Simulation summary

With SCAN, we obtain for ε-FeSi (P213) (remark: doubtful: it includes the strain energy of another functional's geometry) a ΔE_f of -0.40 eV atom⁻¹. Experimentally, it has a formation enthalpy of -76.9 kJ/mol (298 K).
With BLYP, we obtain for LaSiGeNbO8 (I-4m2) a ΔE_f of -2.54 eV atom⁻¹.
With DFT (PBEsol), we obtain for SrCu2N2 (strontium copper nitride) (P2/m) a ΔE_f of 0.15 eV atom⁻¹.
Calculations on ordered Ge0.25Si0.75 (Fmm2) with DFT (PBE) (remark: doubtful: it includes the strain energy of another functional's geometry) yield a ΔE_f of 0.11 eV atom⁻¹.